Relaxed structures from a DFT study of the aqueous cleavage of the Cd-S bond of Cd(OH)(H2O)2-SH (a cluster model of CdS) by H3PO4; 3 further explicit waters

They can include metastable forms and fragments. Learned potentials proposed many of the starting structures.

The reactants' complex (1 Cd, 15 H, 10 O, 1 P and 1 S atoms, singlet), relaxed in B3LYP-D4 in a continuum of water:
28
pbc="F F F"
O -1.768 -0.15 1.623
Cd 0.028 -0.891 2.795
O 0.105 -2.943 1.805
O 1.39 0.303 1.344
S 0.424 -0.742 5.194
O -0.188 -1.569 -2.949
P -0.196 -1.44 -1.369
O 1.261 -0.844 -1.077
O -1.237 -0.429 -0.921
O -0.34 -2.818 -0.787
O -0.014 0.829 -4.06
O -0.771 2.074 -1.685
O 0.389 2.656 0.74
H -2.57 -0.654 1.83
H 0.963 -3.377 1.929
H -0.052 -2.915 0.812
H 1.044 1.233 1.154
H 2.29 0.409 1.693
H 0.513 0.604 5.189
H -0.11 -0.681 -3.421
H 1.353 -0.436 -0.173
H -1.603 -0.277 0.637
H 0.898 1.05 -4.304
H -0.223 1.404 -3.285
H -1.027 1.155 -1.388
H -1.606 2.553 -1.805
H 1.056 3.353 0.64
H -0.009 2.541 -0.16

The products' complex (1 Cd, 15 H, 10 O, 1 P and 1 S atoms, singlet), relaxed in B3LYP-D4 in a continuum of water:
28
pbc="F F F"
O 2.022 1.297 -0.778
Cd -0.044 0.193 -1.093
O -0.026 0.656 -3.401
O 1.199 -1.753 -1.592
S 2.22 -2.303 1.515
O -0.008 0.801 3.583
P 0.182 1.247 2.03
O -0.115 -0.022 1.182
O 1.621 1.688 1.821
O -0.868 2.317 1.813
O -1.971 -1.094 -1.402
O -1.298 2.174 -0.813
O -2.363 -1.458 1.235
H 2.011 1.472 0.21
H 0.292 1.554 -3.589
H 0.588 0.07 -3.875
H 1.617 -2.096 -0.773
H 0.616 -2.469 -1.895
H 1.219 -1.373 1.52
H 0.656 0.156 3.878
H -1.552 -0.89 1.352
H 2.754 0.68 -0.93
H -2.283 -1.282 -0.475
H -2.673 -0.567 -1.814
H 1.383 -3.333 1.759
H -1.206 2.351 0.169
H -0.881 2.93 -1.256
H -3.091 -0.948 1.62

An intermediate (1 Cd, 15 H, 10 O, 1 P and 1 S atoms, singlet), relaxed in B3LYP-D4 in a continuum of water:
28
pbc="F F F"
O -1.25 -1.742 2.473
Cd -0.382 -1.229 -0.978
O -1.633 0.659 -0.715
O -2 -2.559 0.009
S 0.657 -1.717 -3.149
O 2.953 0.162 0.257
P 1.836 -0.103 1.354
O 0.858 -1.18 0.872
O 1.054 1.29 1.392
O 2.513 -0.414 2.645
O -0.038 2.598 -1.687
O 2.152 0.972 -2.151
O -1.53 0.936 2.017
H -0.356 -1.64 2.058
H -1.713 0.832 0.253
H -1.102 1.419 -1.08
H -1.926 -2.373 0.98
H -2.895 -2.285 -0.248
H -0.318 -1.121 -3.866
H 2.634 0.462 -0.644
H -1.577 0.02 2.38
H 0.101 1.214 1.678
H -0.339 2.978 -2.526
H -1.126 -2.258 3.283
H 0.775 2.086 -1.911
H 1.787 0.182 -2.62
H 2.879 1.298 -2.706
H -2.013 1.511 2.63

An intermediate (1 Cd, 15 H, 10 O, 1 P and 1 S atoms, singlet), relaxed in B3LYP-D4 in a continuum of water:
28
pbc="F F F"
O 0.852 -0.016 -2.615
Cd -0.917 -0.923 -1.232
O -1.773 1.253 -1.508
O -2.103 -0.696 0.824
S -1.997 -2.778 -2.443
O 1.504 0.243 2.045
P 1.9 -0.289 0.604
O 3.315 -0.977 0.877
O 0.896 -1.328 0.142
O 2.142 0.836 -0.366
O -0.58 -2.704 1.995
O -0.819 1.505 1.907
O 0.166 2.701 -0.317
H 0.509 0.719 -3.147
H -1.859 1.463 -2.451
H -1.094 1.884 -1.157
H -1.746 0.115 1.255
H -1.737 -1.44 1.356
H -1.004 -2.906 -3.347
H 0.613 0.708 2.079
H 3.281 -1.771 1.437
H 1.424 0.402 -1.924
H -0.774 -3.594 1.664
H 0.07 -2.329 1.354
H -0.566 2.123 1.176
H -1.125 2.055 2.644
H 0.446 3.613 -0.485
H 0.975 2.131 -0.368

An intermediate (1 Cd, 15 H, 10 O, 1 P and 1 S atoms, singlet), relaxed in B3LYP-D4 in a continuum of water:
28
pbc="F F F"
O -2.109 0.904 0.898
Cd 0.151 1.068 -0.167
O -0.469 3.138 -1.309
O -1.199 -2.327 -1.376
S 1.258 2.135 1.83
O 0.32 -1.216 0.578
P 0.101 -1.652 2.027
O 1.076 -0.791 2.958
O 0.292 -3.087 2.36
O -1.386 -1.219 2.432
O -1.115 0.291 -1.967
O 2.552 -1.732 -0.877
O 1.985 0.784 -1.66
H -2.807 0.721 0.247
H -1.393 3.112 -1.606
H -0.419 3.907 -0.719
H -0.667 -2.917 -1.93
H -0.611 -2.074 -0.622
H 0.11 2.606 2.359
H -1.723 -0.433 1.928
H 1.151 0.169 2.684
H -2.392 1.708 1.363
H -1.187 -0.699 -1.901
H -0.655 0.466 -2.802
H 2.349 -2.423 -1.526
H 1.753 -1.676 -0.296
H 2.311 -0.136 -1.473
H 2.721 1.373 -1.432

An intermediate (1 Cd, 15 H, 10 O, 1 P and 1 S atoms, singlet), relaxed in B3LYP-D4 in a continuum of water:
28
pbc="F F F"
O -2.251 0.311 -0.715
Cd -0.399 0.641 0.756
O 1.31 1.167 2.266
O 0.121 2.492 -0.637
S -2.022 2.17 2.375
O 1.82 -1.343 -2.877
P 0.672 -0.478 -2.12
O 1.01 -0.516 -0.612
O 0.795 0.917 -2.697
O -0.679 -1.152 -2.362
O -1.268 -2.946 -0.405
O -1.107 -1.347 1.75
O 3.229 0.393 0.558
H -1.833 -0.261 -1.415
H 2.137 0.888 1.784
H 1.265 0.613 3.062
H 0.429 2.026 -1.469
H 0.899 2.961 -0.296
H -3.033 2.313 1.49
H 1.818 -2.282 -2.629
H 2.493 -0.009 0.021
H -2.912 -0.254 -0.284
H -2.164 -3.27 -0.578
H -1.062 -2.332 -1.161
H -1.454 3.351 2.044
H -1.179 -1.998 0.994
H -0.432 -1.709 2.346
H 3.799 -0.347 0.814

The reactants' complex (1 Cd, 15 H, 10 O, 1 P and 1 S atoms, singlet), relaxed in B3LYP-D4 in a continuum of water:
28
pbc="F F F"
O 1.039 -2.483 1.406
Cd -0.063 -0.512 2.161
O -1.335 0.943 0.864
O 1.64 0.431 0.697
S 0.321 -0.104 4.55
O -0.32 -1.961 -3.223
P -0.293 -1.37 -1.735
O 1.22 -0.879 -1.607
O -1.227 -0.192 -1.608
O -0.553 -2.534 -0.814
O -1.842 -1.96 1.503
O -0.246 2.224 -2.428
O 0.585 2.809 0.075
H 1.972 -2.309 1.21
H -1.367 0.532 -0.039
H -0.804 1.758 0.735
H 1.418 1.384 0.517
H 2.54 0.412 1.058
H 0.176 1.233 4.451
H -0.252 -1.288 -3.922
H 1.417 -0.391 -0.757
H 0.609 -2.643 0.528
H -1.559 -2.214 0.587
H -2.662 -1.454 1.392
H -0.645 1.349 -2.19
H -0.984 2.761 -2.753
H 0.89 3.716 0.225
H 0.327 2.741 -0.883

The reactants' complex (1 Cd, 15 H, 10 O, 1 P and 1 S atoms, singlet), relaxed in B3LYP-D4 in a continuum of water:
28
pbc="F F F"
O 1.286 1.008 0.952
Cd -0.616 0.889 -0.624
O -0.01 3.179 -1.129
O -0.87 -1.488 -0.915
S -2.292 1.194 1.213
O 0.579 -2.299 1.147
P 0.126 -1.967 2.557
O 0.862 -0.628 3.04
O 0.31 -3.01 3.607
O -1.437 -1.59 2.527
O -1.846 1.03 -2.703
O 2.522 -1.067 -0.225
O 1.199 0.453 -2.068
H 1.664 1.896 1.051
H 0.378 3.246 -2.017
H -0.788 3.759 -1.153
H -1.795 -1.736 -0.762
H -0.367 -1.861 -0.136
H -3.328 0.709 0.499
H -1.67 -0.744 2.054
H 0.997 0.046 2.319
H 1.985 0.44 0.547
H -2.592 1.647 -2.63
H -2.253 0.173 -2.909
H 3.403 -1.454 -0.119
H 1.891 -1.622 0.31
H 0.891 -0.021 -2.855
H 1.772 -0.186 -1.58

An intermediate (1 Cd, 15 H, 10 O, 1 P and 1 S atoms, singlet), relaxed in B3LYP-D4 in a continuum of water:
28
pbc="F F F"
O -1.145 -1.785 2.178
Cd -1.289 -0.629 0.091
O -0.21 1.096 1.256
O 0.543 -1.834 -0.529
S -3.685 -0.42 -0.436
O -0.358 0.595 -1.962
P 1.064 1.355 -1.894
O 0.798 2.554 -0.856
O 1.997 0.332 -1.283
O 1.43 1.97 -3.199
O 1.539 -2.245 2.012
O -2.612 1.748 -2.654
O 2.325 0.277 1.393
H -1.656 -2.609 2.165
H -0.664 1.385 2.063
H 0.707 0.81 1.519
H 0.964 -2.177 0.293
H 1.171 -1.145 -0.871
H -3.679 -1.415 -1.348
H -1.136 1.136 -2.302
H 0.398 2.228 -0.014
H -0.2 -2.057 2.269
H 2.169 -2.864 2.409
H 1.994 -1.372 1.94
H -3.123 1.209 -2.005
H -2.711 2.665 -2.351
H 2.339 0.338 0.399
H 3.03 0.857 1.717

An intermediate (1 Cd, 15 H, 10 O, 1 P and 1 S atoms, singlet), relaxed in B3LYP-D4 in a continuum of water:
28
pbc="F F F"
O -2.295 1.842 1.302
Cd 0.266 0.306 -1.196
O 2.187 0.857 -0.023
O -0.4 2.534 -0.612
S -1.835 -0.632 -2.201
O -1.433 -1.776 2.998
P -0.921 -1.687 1.601
O 0.323 -2.471 1.246
O -0.558 -0.169 1.188
O -2.127 -2.072 0.616
O 2.646 -1.111 1.756
O 1.368 -1.856 -1.154
O 1.52 1.165 -3.042
H -2.391 2.341 2.129
H 2.377 0.171 0.676
H 2.06 1.691 0.456
H -0.793 2.987 -1.375
H -1.133 2.433 0.038
H -2.618 0.391 -1.802
H 0.996 -2.223 -0.308
H 2.665 -0.817 2.679
H 1.278 0.739 -3.881
H 1.814 -1.642 1.67
H -3.201 1.657 1.004
H -2.033 -1.713 -0.311
H -1.273 0.51 1.335
H 1.044 -2.44 -1.856
H 2.467 0.982 -2.933

A reactant or product on its own (1 Cd, 7 H, 7 O and 1 P atoms, singlet), relaxed in B3LYP-D4 in a continuum of water:
16
pbc="F F F"
O 1.276 0.466 -3.262
P 0.817 -0.126 -1.822
O 2.116 -0.484 -1.121
O -0.133 -1.294 -2.051
O 0.084 1.035 -1.093
Cd -0.544 0.509 0.922
O -1.586 1.665 2.487
O -1.602 -1.359 0.141
O 1.52 -0.327 1.451
H -1.378 1.362 3.388
H 0.527 0.654 -3.851
H -2.556 1.626 2.416
H -1.106 -1.484 -0.73
H -1.418 -2.148 0.676
H 1.909 -0.409 0.523
H 2.073 0.315 1.925
